Simulation summary

compound, symmetry, system, method, remark, result, lab value
monoclinic HgAg2Br2I2, "C2, #5", "Cu on the Ag site (site 1 of 2), 1 out of 10", DFT-LDA, -, calculated widest gap near the Fermi level 0.707 eV; calculated gap between filled and empty levels 0.707 eV, -
monoclinic SnGa2MgN4, "Pm, #6", "neutral Mg monovacancy, supercell size: 32 atoms", DSH, -, calculated widest gap near the Fermi level 1.286 eV; calculated gap between filled and empty levels 1.286 eV; net spin moment of the cell 2 μB; largest spin moment on one atom 0.728 μB, -
rhombohedral ZrAl2PbO6, "R3, #146", "neutral Zr-on-Pb antisite, supercell size: 70 atoms", GGA-PBEsol, -, calculated widest gap near the Fermi level 2.949 eV; calculated gap between filled and empty levels 0.000 eV, -
pyrite-type PbO2, -, "Hf on the Pb site, 1 out of 8", r²SCAN0+SOC, -, calculated widest gap near the Fermi level 1.931 eV; calculated gap between filled and empty levels 1.931 eV, "undoped PbO2 (β, P42/mnm): optical gap = 1.7 eV"
monoclinic AlGa5As5Sb, "Cm, #8", "neutral interstitial H atom, supercell size: 36 atoms", HSE, -, calculated widest gap near the Fermi level 1.033 eV; calculated gap between filled and empty levels 0.000 eV, -
Ruddlesden-Popper Ba2SnO4, I4/mmm, -, B3PW91, -, calculated widest gap near the Fermi level 4.636 eV; calculated gap between filled and empty levels 4.636 eV, -
monoclinic AgNCO, "P2_1/m, #11", "As on the O site, 1 out of 8", DFT-LDA, doubtful, calculated widest gap near the Fermi level 0.621 eV, -
Ga3AlB4N8, Cm, "neutral Ga-on-B antisite (site 2 of 3), 32-atom cell", r²SCAN-L, -, calculated widest gap near the Fermi level 2.314 eV; calculated gap between filled and empty levels 2.314 eV, -